First-principles data

LAK ΔSCF on r2SCAN geometries run on amorphous In-Ga oxide (In:Ga = 1:5), O atom (neighbours Ga at 1.81 Å (which has 4 O), Ga at 2.03 Å (6 O), In at 2.20 Å (5 O)), defect-free, quenched sample 1 (remark: not checked against measurements; a learned potential made the glass) finished: core-level O 1s binding-energy shift (relative to its element's mean in the defect-free film) = -0.19 eV
ωB97M-V//r2SCAN+rVV10 run on α-quartz SiO2(0001) with 9.7 geminal silanols per nm², etch step (*O)2Si(OH)2 + HF(g) + NH3(g) → (*O)SiF(OH)2 + *OH + NH3(g) (HF breaking the Si-O back bond, with NH3 as the proton's relay), 1.44 nm² cell (remark: not checked against measurements) finished: co-adsorption energy of both molecules before reaction (negative if bound) = -1.05 eV, reaction energy (from the separated reactants to the separated products) = 0.51 eV, reaction energy (from the separated reactants to the separated products, at the best site found) = -0.23 eV, reaction energy (from the separated reactants to the adsorbed products, before desorption) = -0.08 eV
detailed balance with unit sticking on optB88-vdW//rev-vdW-DF2 run on C2H4(ads) on the mixed Mo–Si termination of tetragonal MoSi2(110) (remark: the same calculation in rev-vdW-DF2 missed its lab check on binding energies) finished: log10 of the desorption rate constant in s⁻¹ (200 °C) = 5.4, log10 of the desorption rate constant in s⁻¹ (300 °C) = 7.5, log10 of the desorption rate constant in s⁻¹ (400 °C) = 9.0
LAK on r2SCAN geometries run on reduced-density amorphous InGaZnO4 (ρ = 4.75 g cm⁻³), O atom (bonded to 3 In at 2.06 to 2.18 Å), defect-free, melt-quenched sample 6 (remark: such values missed their lab check; a learned potential made the glass) finished: quadrupole coupling C_Q of ¹⁷O = 2.64 MHz
PBEsol run on Si substituting for Al at the (112)[1-10] symmetric tilt grain boundary in θ-CuAl2, 1.21 solute atoms per nm² (remark: not checked against measurements; may include another fault beside the boundary; a lower structure may exist) finished: segregation energy from the same sort of site in bulk CuAl2 (negative if bound) (most stable site) = -0.03 eV
ωB97M-V without VV10//ωB97X-D3(BJ) run on gaseous Ga(NHMe), name: (methylamido)gallium (remark: not checked against measurements) finished: mean static electronic polarizability = 8.82 Å³
r2SCAN-D4//ωB97X-D3(BJ) run on dissociative electron attachment to gas-phase WO(NH2)2 yielding O⁻ and W(NH2)2 (remark: not checked against measurements; a ground state's spin is unsure) finished: thermochemical threshold energy at 0 K = 6.61 eV
PBEsol ΔSCF on r2SCAN+rVV10 geometries run on ZrO2(-111) (monoclinic, hydroxylated, bridging OH at 4.5 nm⁻²), surface O atom (bonded to Zr, and to Zr of the adsorbate; accepting an H bond from O; 0.3 Å above the adsorbate-free surface's top heavy atom) beside the adsorbed product of the step O-H* + ZrCp(NMe2)3 → O-Zr(C5H5)(NMe2)2* + HNMe2, θ = 0.75 nm⁻² (remark: its lab check passed, but had no case like this; the product may have lower forms) finished: core-level O 1s binding energy (from the vacuum level of the adsorbate-free surface, calibrated to one measured line) = 534.38 eV, core-level O 1s binding-energy shift (relative to the substrate's own line) = -0.45 eV